{"compound": "Sr2CaAl", "space_group": "P4/mmm, tetragonal", "method": "r2SCAN", "mean Bader atomic volume of strontium [Å3]": 26.1, "mean Bader atomic volume of calcium [Å3]": 55.2, "mean Bader atomic volume of aluminum [Å3]": 52.2}
{"compound": "ScTaRh2Sb2", "space_group": "Pmn21, orthorhombic", "method": "r2SCAN", "mean Bader atomic volume of scandium [Å3]": 11.3, "mean Bader atomic volume of tantalum [Å3]": 15.7, "mean Bader atomic volume of rhodium [Å3]": 21.4, "mean Bader atomic volume of antimony [Å3]": 25.1}
{"compound": "TiAl2Si", "space_group": "I4/mmm, tetragonal", "method": "r2SCAN", "mean Bader atomic volume of titanium [Å3]": 11.1, "mean Bader atomic volume of aluminum [Å3]": 13.6, "mean Bader atomic volume of silicon [Å3]": 21.1}
{"compound": "EuAsO2I", "space_group": "P21/m", "method": "r2SCAN", "mean Bader atomic volume of europium [Å3]": 20.1, "mean Bader atomic volume of arsenic [Å3]": 16.0, "mean Bader atomic volume of oxygen [Å3]": 14.3, "mean Bader atomic volume of iodine [Å3]": 46.4}
{"compound": "SrAg", "space_group": "Pnma", "method": "r2SCAN", "mean Bader atomic volume of strontium [Å3]": 23.5, "mean Bader atomic volume of silver [Å3]": 39.7}
{"compound": "CrAu3", "space_group": "I4/mmm, tetragonal", "method": "r2SCAN", "mean Bader atomic volume of chromium [Å3]": 11.3, "mean Bader atomic volume of gold [Å3]": 18.9}
{"compound": "Ti2OsPtSb2", "space_group": "I-42d, tetragonal", "method": "r2SCAN", "mean Bader atomic volume of titanium [Å3]": 10.9, "mean Bader atomic volume of osmium [Å3]": 24.4, "mean Bader atomic volume of platinum [Å3]": 25.0, "mean Bader atomic volume of antimony [Å3]": 23.0}
{"compound": "C28H28Br2Cd2N4O10", "space_group": "P-1, triclinic", "method": "r2SCAN+rVV10", "mean Bader atomic volume of nitrogen [Å3]": 11.8, "mean Bader atomic volume of hydrogen [Å3]": 5.8, "mean Bader atomic volume of cadmium [Å3]": 15.1, "mean Bader atomic volume of carbon [Å3]": 9.0, "mean Bader atomic volume of oxygen [Å3]": 16.4, "mean Bader atomic volume of bromine [Å3]": 39.7}